PBE0-D3(BJ)/SMD//B3LYP-D4 run on the aqueous cleavage of the Si-O bond of Si(OH)3-OSi(OH)3 (a cluster model of SiO2) by water, 3 further explicit waters, in pure water, an alternative to the lowest path found, associative path (remark: this method missed its lab check) finished: maximum Gibbs energy rise from the reactants or any minimum to a later transition state at 25 °C = 80.7 kJ mol⁻¹
r2SCAN+rVV10 run on PbTiO₃(001) thin-film capacitor (polar tetragonal P4mm phase) with Ni-terminated NiAl(001) electrodes at zero bias (short circuit), ferroelectric thickness 17 cation layers, TiO₂ terminal planes, CsCl-structure NiAl contacts strained to match the film, ideally abrupt interfaces, one domain, first layer next to the electrode that P points away from (remark: not checked against measurements) finished: Fermi-level density of states of cation layer 13 = 0.33 per eV per cation, Fermi-level density of states of cation layer 14 = 0.0052 per eV per cation, Fermi-level density of states of cation layer 15 = 0.56 per eV per cation, Fermi-level density of states of cation layer 16 = 0.012 per eV per cation, Fermi-level density of states of cation layer 17 = 0.29 per eV per cation
ωB97X-D3(BJ) run on gaseous V(NMe2)2, name: bis(dimethylamido)vanadium finished: charge on the V atom from Hirshfeld population analysis (HPA) = 0.29 e, net Hirshfeld charge of each dimethylamido group = -0.15 e, Hirshfeld spin density on V = 2.91, Hirshfeld spin population of each N(CH₃)₂ group = 0.05
PBEsol (partly with r2SCAN force constants) + T-matrix and Boltzmann transport run on GaAs (gallium(III) arsenide), K substitutional on Ga, charge state -2, off-center K, free-carrier scattering neglected, defect concentration 1×10²⁰ cm⁻³ (remark: the same calculation in r2SCAN missed its lab check on dopants that give free carriers; the defect's scattering is probably a little low; from a small supercell, whose images affect the defect strongly; rough, as an atom is too loosely held to be harmonic) finished: lattice thermal conductivity at 300 K with defect scattering from force-constant changes only = 12.6 W/m·K
r2SCAN + Boltzmann transport with a constant relaxation time run on lithium copper germanide (LiCu₂Ge) in No. 225, after r2SCAN structural relaxation (remark: this method missed its lab check on Hall coefficients for a constant mean free path) finished: weak-field ordinary Hall coefficient at 295 K = 1.31 ×10⁻¹⁰ m³/C
r2SCAN+rVV10//rev-vdW-DF2 run on CO* on CH₃C-precovered Ir(111), 4.8 CH₃C nm⁻², periodic surface cell of 1.03 square nanometres (remark: the same calculation in rev-vdW-DF2 missed its lab check on clean surfaces) finished: chemisorption or physisorption energy (negative if bound) = -2.25 eV, change in adsorption energy relative to the clean surface (positive = weaker binding) = 0.18 eV
r2SCAN-D4//ωB97X-D3(BJ) run on e + MoCl(OH) → OH + MoCl+ + 2e (dissociative ionization, gas phase) (remark: not checked against measurements) finished: 0 K thermochemical limit for the reaction = 12.31 eV
DFT-PBEsol run on 8-formula-unit perovskite CaTiO₃ cell containing 1 N and 1 F in place of O atoms, lowest-energy configuration found, zero stress, space group P1, pseudocubic axes a ≤ b ≤ c, single-domain response at 0 K and constant strain (remark: the same calculation in r2SCAN+rVV10 missed its lab check; functionals disagree on how polar it is; the cell is polar, so this may be a frozen ferroelectric's response; r2SCAN+rVV10 overestimates undoped CaTiO3's permittivity) finished: minimum eigenvalue of the total (electronic + ionic) dielectric tensor = 99.4, intermediate principal static dielectric constant = 126, static dielectric constant κ along the highest-permittivity principal axis = 177
RPBE run on Au (gold) in No. 225, off-center S on Au's site (remark: not checked against measurements) finished: formation energy relative to the most stable S site = 0.00 eV
r2SCAN+rVV10 run on clean platinum (111) surface, reaction Hf(NMe2)4 → Hf(NMe2)3* + NMe2* (dissociative adsorption), 1.07 nm² simulation cell (remark: this method missed its lab check on barriers; a higher saddle may lie on the way; crowded by its periodic images; its electronic state is in doubt; the saddle covers only a later part of the step) finished: activation barrier relative to the adsorbed state = 0.89 eV, E_TS relative to separated reactants = -3.38 eV, reverse barrier = 0.06 eV
r2SCAN + T-matrix and Boltzmann transport run on rutile SnO2 in P42/mnm, Ge on Sn's site, neutral, 1e20 defects/cm³ (remark: this method missed its lab check) finished: 300 K lattice thermal conductivity k_⊥c = 37.1 W/m·K, phonon thermal conductivity parallel to the c-axis at T = 300 K = 53.7 W/m·K
DFT-r2SCAN run on beta-trisilicon tetranitride in No. 176, P substitutional on Si, q = +1 finished: q_Bader(N) averaged over 4 atoms 1.7 Å from the defect center = -2.23 e, q_Bader(Si) averaged over 2 atoms 2.9 Å from the defect center = 3.08 e, q_Bader(Si) averaged over 4 atoms 3.0 Å from the defect center = 3.08 e, q_Bader(Si) averaged over 2 atoms 3.1 Å from the defect center = 3.08 e, q_Bader(N) for one atom 3.1 Å from the defect center = -2.31 e, q_Bader(N) for one atom 3.3 Å from the defect center = -2.31 e
DFT-HSE06 run on InGaZnO₄ (indium gallium zinc oxide) in No. 10, Pt substitutional on Ga, Ga and Zn ordered in rows, charge +2, spin 1/2, about C1 symmetry, nucleus: In with 6 O at 2.13 to 2.25 Å, 3.68 Å from the atom with the most spin finished: spin density integrated over the atom's Voronoi cell = 0.000 electrons
DFT-r2SCAN run on Rh(111) (fcc)/IrAl(110) (CsCl-type) contact, from bottom to top, 10:5 cell coincidence, strain no more than 2.7%, close-packed rows aligned (remark: an idealized interface) finished: d_⊥ between lower Rh and upper IrAl = 2.22 Å, shortest Rh-Al distance between the lower Rh and the upper IrAl = 2.51 Å, shortest Rh-Ir distance between the lower Rh and the upper IrAl = 2.66 Å
r2SCAN-D4//ωB97X-D3(BJ) run on gas-phase negative ion formation via e⁻ + SiF₂Br₂ → SiFBr₂ + F⁻ (remark: not checked against measurements) finished: 0 K thermochemical limit for the reaction = 3.16 eV
r2SCAN ΔSCF run on amorphous multicomponent oxide with In, Ga and Zn cations in a mole ratio of 4:2:3, O atom (neighbours Ga at 1.82 Å (which has 4 O), In at 2.06 Å (5 O), Zn at 2.11 Å (5 O)), pristine, quenched model 6 (remark: not checked against measurements; a learned potential made the glass) finished: O 1s core-level shift (CLS) from the mean O binding energy in the pristine film = -0.41 eV
harmonic transition-state theory on optB88-vdW//rev-vdW-DF2 run on reaction C₂H₂* + O* → CHC* + OH* on the Rh(111) surface (remark: the same calculation in rev-vdW-DF2 missed its lab check on barriers) finished: log10 k_fwd (s⁻¹ per site, unit coverages) at 200 °C = -4.4, log10 k_fwd (s⁻¹ per site, unit coverages) at 300 °C = -1.2, log10 k_fwd (s⁻¹ per site, unit coverages) at 400 °C = 1.0, lg(k_rev/s⁻¹) at 300 °C, site-normalised, unit coverages = 3.6
r2SCAN+rVV10 run on slab of hexagonal wurtzite Al₀.₆₇Sc₀.₃₃N(0001) in contact on both sides with the (0001) surface of short-circuited rhenium electrodes, 8 cation planes thick, ordered alloy with zigzag chains of the rarer cation, hcp Re strained to fit the film, abrupt single-domain model, at the interface that the polarization points toward (remark: not checked against measurements) finished: areal number density of film Sc to electrode Re contacts = 25.3 per nm², closest Sc(film)···Re(electrode) contact = 2.66 Å, average contact length d_avg from scandium in the film to rhenium in the electrode = 3.61 Å, areal number density of film Al to electrode Re contacts = 21.7 per nm², closest Al(film)···Re(electrode) contact = 2.87 Å, average contact length d_avg from aluminum in the film to rhenium in the electrode = 2.92 Å
RPBE//rev-vdW-DF2 run on reaction NiCp2(g) + 3 SiH2Cl2(g) → NiSi(s) + 2 SiCl2(g) + 5 C2H2(g) + 2 H2(g) + 2 HCl(g) (remark: this method missed its lab check, putting depositions too far uphill) finished: reaction energy from total electronic energies = 11.90 eV, ΔG at 200 °C with each gas at 1 bar = 6.22 eV, ΔG at 300 °C with each gas at 1 bar = 5.16 eV, ΔG at 400 °C with each gas at 1 bar = 4.10 eV
r2SCAN+rVV10 run on antipolar orthorhombic (Pbca) HfO2 with Ca on 3.12% of the cation sites and compensating vacancies on 1.56% of the O sites, clamped to the polar phase's (001) plane at +2% biaxial strain, in its own lowest orientation, one quasi-random Hf31CaO63 cell finished: mean Bader net atomic charge on calcium = 1.59 e, mean Bader net atomic charge on hafnium = 2.73 e, mean Bader net atomic charge on oxygen = -1.37 e
r2SCAN+rVV10 run on Ru(0001) surface covered by disordered RuO₂ with 3.8 OH/nm² (Ru native-oxide model), tetrakis(dimethylamido)hafnium adsorbed on a full inhibitor layer of (dimethylamino)trimethylsilane (bound by SiMe3(NMe2) + H* → SiC3H9* + C2H7N; 2.5 per nm²), 1.57 nm² periodic slab model (remark: not checked against measurements; one patch of a glass that a learned potential made) finished: molecular adsorption energy, E(surface + molecule) − E(surface) − E(molecule) = -0.72 eV
r2SCAN+rVV10 run on wurtzite AlN with B on 25% of the cation sites, with the dopants confined to every second basal plane, stress-free, Al36B12N48 cell, single domain (remark: not checked against measurements) finished: piezoelectric coefficient e33 = 1.51 C m⁻², piezoelectric coefficient e31 = -0.39 C m⁻², piezoelectric coefficient e15 = -0.19 C m⁻², e31,f = -0.81 C m⁻²
ωB97M-V/C-PCM//B3LYP-D4 run on aqueous cleavage of the Si-O bond of Si(OH)-O at a corner of the prism Si6O9, on the edge between its two triangles, whose other corners bear H (a cluster model of SiO2) by acid hydrolysis with H3O⁺, 3 additional explicit water molecules, 1 M etchant, associative mechanism (remark: this method missed its lab check; in ωB97M-V/SMD it lies below a neighboring minimum, so is no barrier from that side; probably too high, as the hydronium must stay beside the bond) finished: G(TS3, Si-O breaking + H transfer) − G(separated reactants) at 25 °C = 96.2 kJ mol⁻¹
HSE06 on r2SCAN geometries run on Mg-substituted InGaZnO₄ (R3m, 11.1% of the Zn sublattice, 1.4×10²¹ cm⁻³), non-SOC calculation, crystal with distinct Ga and Zn layers, ordered array of charge-neutral dopants, undoped lattice constants from r2SCAN (remark: not checked against measurements) finished: M_rms·V_cell for dopant scattering of electrons (q = 0.73 Å⁻¹, states 1.51 eV from E_c) = 14 eV Å³